BaMg4Zn2 (Cmmm); DFT (r2SCAN); 5d-projected local density of states at the Fermi level per eV per barium atom 1.19; 3d-projected local density of states at the Fermi level per eV per zinc atom 0.006
CaRu2GaC (Cmcm); DFT (r2SCAN); 3d-projected local density of states at the Fermi level per eV per calcium atom 0.26; 4d-projected local density of states at the Fermi level per eV per ruthenium atom 1.09; 4s-projected local density of states at the Fermi level per eV per gallium atom 0.042; 4p-projected local density of states at the Fermi level per eV per gallium atom 0.35; 2p-projected local density of states at the Fermi level per eV per carbon atom 0.16
YPdGe2 (Cmcm); DFT (r2SCAN); 4d-projected local density of states at the Fermi level per eV per yttrium atom 0.40; 4d-projected local density of states at the Fermi level per eV per palladium atom 0.18; 4s-projected local density of states at the Fermi level per eV per germanium atom 0.048; 4p-projected local density of states at the Fermi level per eV per germanium atom 0.22
Sr4Bi3 (I-43d); r2SCAN+rVV10; 4d-projected local density of states at the Fermi level per eV per strontium atom 0.35; 6s-projected local density of states at the Fermi level per eV per bismuth atom 0.006; 6p-projected local density of states at the Fermi level per eV per bismuth atom 1.36
TiV4W5 (P4/mmm); DFT (r2SCAN); 3d-projected local density of states at the Fermi level per eV per titanium atom 1.04; 3d-projected local density of states at the Fermi level per eV per vanadium atom 0.93; 5d-projected local density of states at the Fermi level per eV per tungsten atom 0.77
Al2 Ga1 Sc4 Zn1 (R-3m); DFT (r2SCAN); 3d-projected local density of states at the Fermi level per eV per scandium atom 0.66; 3d-projected local density of states at the Fermi level per eV per zinc atom 0.012; 4s-projected local density of states at the Fermi level per eV per gallium atom 0.019; 4p-projected local density of states at the Fermi level per eV per gallium atom 0.16; 3p-projected local density of states at the Fermi level per eV per aluminum atom 0.12
Ge4 Hf3 Y2 (P41212); DFT (r2SCAN); 4d-projected local density of states at the Fermi level per eV per yttrium atom 0.74; 5d-projected local density of states at the Fermi level per eV per hafnium atom 1.02; 4s-projected local density of states at the Fermi level per eV per germanium atom 0.009; 4p-projected local density of states at the Fermi level per eV per germanium atom 0.096
LaMg4Rh2 (P42/mnm); DFT (r2SCAN); 5d-projected local density of states at the Fermi level per eV per lanthanum atom 0.53; 4f-projected local density of states at the Fermi level per eV per lanthanum atom 0.062; 4d-projected local density of states at the Fermi level per eV per rhodium atom 0.24
Al1 Cu1 Pd2 (P4/mmm); DFT (r2SCAN); 4d-projected local density of states at the Fermi level per eV per palladium atom 0.18; 3d-projected local density of states at the Fermi level per eV per copper atom 0.093; 3p-projected local density of states at the Fermi level per eV per aluminum atom 0.29
Ag5 Cu1 Pd2 (Pbam); DFT (r2SCAN); 4d-projected local density of states at the Fermi level per eV per palladium atom 0.19; 3d-projected local density of states at the Fermi level per eV per copper atom 0.14; 4d-projected local density of states at the Fermi level per eV per silver atom 0.063
MnFe (C2/m); DFT (r2SCAN); 3d-projected local density of states at the Fermi level per eV per manganese atom 0.33; 3d-projected local density of states at the Fermi level per eV per iron atom 0.59
Au4 In3 Y2 (P-3m1); DFT (r2SCAN); 4d-projected local density of states at the Fermi level per eV per yttrium atom 0.61; 5d-projected local density of states at the Fermi level per eV per gold atom 0.079; 5s-projected local density of states at the Fermi level per eV per indium atom 0.075; 5p-projected local density of states at the Fermi level per eV per indium atom 0.36